When a Zn atom (bonded to 4 O; 3.92 Å from the defect) at an O vacancy holding one H (charge +1; as H on metal; the missing O was bonded to 4 Zn; nearest metals Zn at 2.0 Å, Zn at 2.1 Å, Zn at 2.2 Å, Zn at 2.6 Å and Zn at 3.6 Å) in a-InZnO (In:Zn = 1:5) is calculated with HSE06 on r²SCAN geometries (remark: such values missed their lab check; a learned potential made the glass; includes a lasting rearrangement of the glass), the ⁶⁷Zn quadrupolar coupling constant C_Q is -21.1 MHz.
When a Zn atom (bonded to 4 O at 1.92 to 2.20 Å) in amorphous mixed oxide of indium, gallium and zinc in the atomic proportions 1:3:2 (pristine, quenched model 1) is calculated with HSE06 on r²SCAN geometries (remark: such values missed their lab check; a learned potential made the glass), the ⁶⁷Zn quadrupolar coupling constant C_Q is 27.8 MHz.